{"formula": "initially bare cubic TaN(100), then modified (added O: 10.4 per nm²)", "case": "recoil ejection of O from the surface, kick along the outward normal to the O atom, which has 2 O-Ta bonds to the surface and is outermost, 0.77 nm² cell at 0 K, one trajectory after a recoil of 9.677 eV", "xc": "r2SCAN molecular dynamics", "maximum restoring force on the O atom [eV/Å]": 6.31, "vertical rise Δz of O at maximum force [Å]": 0.80, "zenith angle of the direction of travel as the ejected O clears the surface [deg]": 33, "kinetic energy of the outgoing oxygen atom transverse to the surface normal as it comes free [eV]": 0.25, "kinetic energy E_k of the slab as the oxygen atom comes free of the surface [eV]": 0.12, "maximum atomic displacement in the slab as the O atom clears the surface [Å]": 0.11}
{"formula": "bare bixbyite In2O3(111)", "case": "recoil ejection of O from the surface, kick along the outward normal to the O atom, which has 4 O-In bonds to the surface and lies 1.36 Å below the highest atom, 1.78 nm² cell at 0 K, one trajectory after a recoil of 7.58 eV", "xc": "r2SCAN molecular dynamics", "maximum restoring force on the O atom [eV/Å]": 3.95, "vertical rise Δz of O at maximum force [Å]": 1.78, "zenith angle of the direction of travel as the ejected O clears the surface [deg]": 33, "kinetic energy of the outgoing oxygen atom transverse to the surface normal as it comes free [eV]": 0.18, "kinetic energy E_k of the slab as the oxygen atom comes free of the surface [eV]": 0.52, "maximum atomic displacement in the slab as the O atom clears the surface [Å]": 0.39}